DFT results

Be3Zn3Se4Te2 (No. 156) / PBEsol / density ρ: 5.135 g/cm3 / mean nearest-neighbor separation: 2.338 Å / unit cell dimension a: 3.924 Å / unit cell dimension c: 19.26 Å / average of the 4 shortest interatomic distances from the Be site: 2.348 Å
MoRh3Al2 (P4/mmm), +0.75% uniaxial strain along [001] / PBEsol / ΔE vs. the undeformed cell: 0.667 meV/atom / stress along the uniaxial loading direction (positive for tension): 1.736 GPa
Ti5Al3 (No. 65) / PET-OMAD-S (machine-learned potential) / compression modulus: 104 GPa
Ba2Pt2Au2BiAsP2 (No. 99) / TPSS (remark: doubtful) / DOS within ~0.2 eV of E_F: 0.315 states/eV per atom
LaAu5 (No. 216) / SevenNet-0 (machine-learned potential) / formation enthalpy: -0.53 eV atom⁻¹
TiMoSe4 (No. 35) / rev-vdW-DF2 / DOS within ~0.2 eV of E_F: 0.684 states/eV per atom
rhombohedral Al4C3, shear strain of +2.4% between the [1-100] and [11-20] directions / PBEsol (remark: doubtful) / electron effective mass m*: 0.35 m_e
ZnGe3C2 (No. 156) / SG4 / average volume per atom: 15.1 Å3/atom